DFT results

Formula & System & Method & Remark & Energy of the initial state relative to the neutral passivated site alone and H2O in the gas [eV] \\
\hline
SiO2 on Si0.75Ge0.25(001) strained to Si & Si dangling bond (backed by two Si and one Ge, a centre of the Pb family) near the interface, 0.9 Å into the Si0.75Ge0.25 from interface 1, total charge 0, reaction: Si-F + H2O → Si-OH + HF & HSE06 & one path at one site in one model; the reactants have a lower arrangement; not checked against measurements & 0.23 \\
dangling bond on an As atom back-bonded to one As, one Ga and one In, near the interface between Al2O3 and In0.5Ga0.5As(001) terminated by As & 1.4 Å into the In0.5Ga0.5As from interface 2, the lower As-terminated (001) face of In0.5Ga0.5As against Al2O3, total charge 0, reaction: among the atoms of As-Cl + H2O, a step that breaks As-Cl, Al-O, Al-O and O-H and forms As-O, O-H, O-Al, Al-Cl and Al-O & r2SCAN & one path at one site in one model; an end point may not be fully relaxed; the path dips below its start; not checked against measurements & -0.69 \\